With MACE-MPA-0 (machine-learned potential), we obtain for Ag3AuCa [I4mm] (with the lattice vectors of CaAuCd3) a G_Hill of 10.43 GPa, an E_Hill of 27.73 GPa, an elastic constant C11 of 33.13 GPa, an elastic constant C12 of 22.16 GPa, an elastic constant C13 of 21.94 GPa and an elastic constant C33 of 50.18 GPa.
Calculations on Nb2TiWC4 [P3m1] with PBEsol yield a calculated band gap of 0.00 eV.